Computed values

formula  symmetry  theory  remark  net spin moment [Bohr magnetons per atom]
NiCu5  P-3m1  r2SCAN+rVV10  -  0.1
orthorhombic Ti3VIn2  Amm2  r2SCAN meta-GGA  doubtful  0.0